{"formula": "MgCrF₅", "sg": "#15", "case": "same cell size and shape as MnCrF₅", "xc": "HSE06", "calculated band gap Eg [eV]": 4.74}
{"formula": "gamma′-AlCo₃", "xc": "PBEsol", "unit cell dimension a [Å]": 3.527, "density [g/cm3]": 7.715, "mean NN distance [Å]": 2.494, "d_min(Co–first shell) [Å]": 2.494, "distance from cobalt to the furthest atom in its first coordination sphere [Å]": 2.494}
{"formula": "BeZnSi2P4", "sg": "Aem2", "xc": "r2SCAN", "density [g/cm3]": 2.963, "mean NN distance [Å]": 2.207, "unit cell dimension a [Å]": 7.395, "cell parameter along the b axis [Å]": 7.378, "lattice constant c [Å]": 10.45}
{"formula": "In5AlAs6", "sg": "Pm", "xc": "vdW-DF", "remark": "doubtful: the gap is so narrow that the bands may be crossed or inverted", "calculated band gap Eg [eV]": 0.11}
{"formula": "AlB₃N₃As", "sg": "#187", "xc": "r2SCAN+rVV10", "enthalpy of formation [eV atom⁻¹]": 1.79}
{"formula": "BaLa₂O₄", "sg": "#63", "case": "uniaxial strain ∥ [100]: +1.5%", "xc": "evGW0@r2SCAN", "calculated Eg^dir [eV]": 4.194}
{"formula": "palladium diselenide (PdSe₂)", "sg": "#205", "case": "under 2 GPa pressure", "xc": "TPSS", "electronic density of states near the Fermi level (within about 0.4 eV) [states/eV per atom]": 0.557}
{"formula": "InScCl₆", "sg": "#5", "xc": "LDA", "remark": "doubtful", "electron band mass [m_0]": 1.14}